compound	case	method	remark	result
gaseous Ir(NMe2)	name: (dimethylamido)iridium	ωB97M-V//ωB97X-D3(BJ)	not checked against measurements; a ground state's spin is unsure	adiabatic ionization energy 7.28 eV
wurtzite-structure GaN containing 25 at.% zinc and 8.33 at.% tungsten relative to total cations	single-domain, fully relaxed Ga32Zn12W4N48 supercell, one special quasi-random structure	r2SCAN+rVV10	the gap is narrow, which makes responses unsure	clamped-ion piezoelectric constant e33 -0.95 C/m²; internal-strain part of the piezoelectric constant e33 1.70 C/m²; clamped-ion elastic constant C33 433 GPa
gas-phase reaction LaCp2Cl → LaCp2 + Cl	-	a collision-limit estimate on CCSD(T)//PBE0-D3(BJ)	not checked against measurements; a large T1 diagnostic	log10 of an upper bound on the high-pressure rate constant in s⁻¹ (200 °C) -42.6; log10 of an upper bound on the high-pressure rate constant in s⁻¹ (300 °C) -32.5; log10 of an upper bound on the high-pressure rate constant in s⁻¹ (400 °C) -25.3
bare W(110) slab	reaction Hf(NEtMe)4 → Hf(NEtMe)3* + NEtMe* (Hf(NEtMe)4 = tetrakis(ethylmethylamido)hafnium), in-plane cell area 1.13 nm²	rev-vdW-DF2//r2SCAN+rVV10	not checked against measurements	reaction energy (from the separated reactants to the adsorbed products, with the surface annealed) -3.34 eV